DFT results

- hydroxylated α-cristobalite SiO2(101) (single silanols, 4.9 OH/nm²), band of the bend of OH bonded to Si (mixed with the Si-O stretch of OH bonded to Si; the lower in wavenumber of 2 such; one mode per cell) at the reacting site after the step O-Hf(C5H5)(OH)2* + H2O → O-Hf(OH)3* + CpH (earlier: HfCp(NMe2)3 binds at O-H and loses NMe2 as HNMe2, then H2O replaces the grafted group's NMe2 with OH, releasing HNMe2 (twice)), cell covering 1.6 square nanometres: rev-vdW-DF2 (remark: not checked against measurements; the product may have lower forms) infrared intensity per cell for polarization perpendicular to the surface 19 km/mol
- Rh(111) (clean), band of the antisymmetric C-H stretch of CH3 bonded to Al and Rh (2 modes per cell) at the reacting site before the step Cl* + AlMe2* → AlMe2Cl (earlier: AlMe2Cl monomer dissociates at its bond to Cl), cell covering 1.0 square nanometres: r2SCAN+rVV10 (remark: not checked against measurements) infrared intensity per cell for polarization perpendicular to the surface 2.2 km/mol